Computed values

Ti3Fe2Sn3 in #189
functional: DFT (r2SCAN)
density of states at the Fermi level: 0.35 per eV per atom

BaMg6 in Pnma
functional: DFT (r2SCAN)
density of states at the Fermi level: 0.45 per eV per atom